Computed values

With r²SCAN+rVV10, we obtain for the band of the symmetric C-H stretch of CH3 bonded to C (2 modes per cell) at the reacting site after the step O-H* + Hf(MeCp)2Me(OMe) → O-Hf(MeCp)2(OMe)* + CH4 on hydroxylated α-Al<sub>2</sub>O<sub>3</sub>(0001) slab bearing 15.3 bridging OH per square nanometer of surface (cell covering 1.4 square nanometres) (remark: the product may have lower forms) a mean length of the bonds involved in the stretch of 1.095 angstrom and a longitudinal interatomic force constant (Cartesian IFC) of the bond of 29.1 eV/Å².